According to r2SCAN, Ta5Ge3 [I4/mcm] has an energy released on N2 uptake of 4.10 eV per molecule and a relative mass taken up as N2 in the first step of 6.2 %.
At the r2SCAN level, cubic AcAs [Fm-3m, No. 225] shows a B0 of 64 GPa.
According to derived from diffusion Monte Carlo on cohesion (with LDA's fixed nodes) and from the RPA on formation and cohesion (on r²SCAN's orbitals), anti-K2NiF4-type Sr4P2O has a RPA underbinding in the cohesive energy of 0.11 eV per atom.
According to r²SCAN+rVV10, a monoclinic HfSmF7(001) slab [P2_1, No. 4] (remark: 4f levels left out) has an ionisation energy of 10.51 eV.
According to the RPA on a second structure type (on r²SCAN's orbitals), cubic CdPdSb [F-43m, No. 216] has a random phase approximation (RPA) energy difference, ZrBeSi prototype minus this structure of 233 meV/atom.
At the r²SCAN+rVV10 level, monoclinic Hg3TeSe2 [Cc, No. 9] shows a mean atomic volume of 30.8 Å^3/atom.
According to r²SCAN, at 300 K with vibrations, monoclinic ordered Sc0.25Al0.75N [Cm, No. 8] has an equilibrium volume at 300 K (r2SCAN + phonons) of 11.44 Å^3/atom.
At the r2SCAN level, hexagonal RhLa2Si3 [P6/mmm, No. 191] shows a mean atomic volume of 21.7 Å^3/atom.
At the r2SCAN level, monoclinic FePSe [P2_1/c, No. 14] shows a mean atomic volume of 14.5 Å^3/atom.
At the r2SCAN level, TcNi [I41/amd] shows an E_f of 0.01 eV per atom.
At the r2SCAN level, CaV2O6 [C2/m] shows an E_f of -2.83 eV per atom. Experiment gives it a formation enthalpy of -2330 kJ/mol, or -2.683 eV/atom (298 K).
At the r²SCAN+DMFT at 600 K with a fixed double counting level, tetragonal Ga4ZnMn5 [P4/mmm, No. 123] shows a magnetic-ion PDOS normalized to the total DOS at the poorer DMFT gap edge (0 when the gap is absent or determined by a wide band) of 0.00 % and an average long-lived magnetic moment of the Mn atoms from DMFT of 2.90 μB.
At the CCSD(T) on pairs of molecules (with Hartree-Fock, MP2 and D4 for the rest) level, monoclinic phosphorus [C2/m, No. 12] shows a CCSD(T) lattice energy of 68.0 kJ mol⁻¹.
According to r²SCAN+rVV10, wurtzite cadmium telluride [P6_3mc, No. 186] has a modulus of rigidity of 13 GPa and a modulus of elasticity in tension of 36 GPa. In the lab, CdTe (F-43m) shows a shear modulus of 14.2 GPa. In the lab, CdTe (zincblende, F-43m) shows a Young's modulus of 37 GPa.
At the HSE06 level, γ-cobalt metavanadate shows a modulus of elasticity (HSE06) of 117 GPa, a modulus of rigidity from HSE06 of 47 GPa, a bulk modulus calculated with the HSE06 hybrid functional of 75 GPa and a specific modulus of elasticity of 27.6 GPa cm³/g.
At the r²SCAN+rVV10 level, tetragonal SnPtSi [P4/nmm, No. 129] shows a B0 of 129 GPa.